clean Ru(0001) surface, reaction Ru(tmm)(CO)3 → C7H5O3Ru* + H* (by C-H scission; Ru(tmm)(CO)3 = tricarbonyl(trimethylenemethane)ruthenium) at a full inhibitor layer of iodoethane (bound by EtI → C2H4* + I* + ½ H2; 2.5 per nm²), supercell area 1.57 nm², p_gas = 10 Pa | transition-state theory on rev-vdW-DF2//r2SCAN+rVV10 (remark: not checked against measurements; an unconfirmed saddle; with estimated vibrations) | log10 of the rate constant of the reaction from the adsorbed state in s⁻¹ (250 °C) 1.0